rev-vdW-DF2 predicts that adsorbed Ti(C2H5)I3 on the Al-terminated γ-TiAl(110) surface has a shortest Ti–Al bond length between adsorbate and surface of 2.74 Å, a shortest bond from adsorbate Ti to surface Ti of 2.76 Å, a shortest C–Al bond length between adsorbate and surface of 2.16 Å, a shortest I–Al bond length between adsorbate and surface of 2.71 Å, a Ti–C bond length in the adsorbate of 2.40 Å and a Ti–H bond length in the adsorbate of 2.10 Å.